Computed values

Calculations on a film of TiO2 (110) [P4_2/mnm] on rhombohedral GeTe (11-20) with r2SCAN+rVV10 with HSE06 band edges yield a valence offset (film less substrate) of -3.02 eV and a conduction offset (film less substrate) of -0.35 eV. Calculations on amorphous Hf0.9Be0.1O1.9 on GaN with r2SCAN (remark: a learned potential made the glass) yield an insulator density of 8.677 g/cm³ and an insulator's optical permittivity of 4.066.